Simulation summary

We ran MACE-MPA-0 (machine-learned potential) on HfZrO4 (space group P-4m2) (-1.5% biaxial strain in the (001) plane) and found that its volume is 11.3 Å³/atom.
When Al2PAs (space group Pm) (+1.6% uniaxial strain along [010]) is calculated with GFN1-xTB (tight binding), the volume is 21.6 Å³/atom.
When Ag4Pd (space group Ccce, No. 68) is calculated with PBE, the volume is 19.4 Å³/atom.
We ran PET-OMAD-S (machine-learned potential) on LiBaLaTeO6 (space group F-43m, No. 216) (at 16 GPa) and found that its volume is 11.7 Å³/atom.